Computed values

1. Ni2GeSi (Pmm2): r2SCAN meta-GGA average DOS within approximately ±0.4 eV of the Fermi level 0.436 states/eV per atom
2. tantalum diarsenide (C2/m, monoclinic), (100) slab, t_film = 8.1 Å: r2SCAN meta-GGA E_vac − E_F 4.78 eV
3. CuAl2 (Immm, orthorhombic), (001) slab, t_film = 8.3 Å: PW91 (remark: doubtful: it includes the strain energy of another functional's geometry) specific surface energy 0.83 J/m²
4. ordered Sc0.5Ga0.5N (Pmn2_1, orthorhombic): PET-OMat-S (machine-learned potential) incompressibility 143 GPa
5. TiHf3C2N2 (P4mm, tetragonal), N-site Se (next to 2 Hf and 4 Ti), 1 of 8 replaced: DFT (PBE) average DOS within approximately ±0.4 eV of the Fermi level 0.212 states/eV per atom
6. 4H-Ge (P63/mmc): DFT-LDA calculated HOMO-LUMO energy gap ΔE_HL 0.107 eV
7. Cd3SSe2 (Immm, orthorhombic), (001) slab, t_film = 17.7 Å: r2SCAN meta-GGA specific surface energy 0.58 J/m²
8. Tl2BiSbTe4 (P-1): DFT (PBEsol) calculated HOMO-LUMO energy gap ΔE_HL 0.096 eV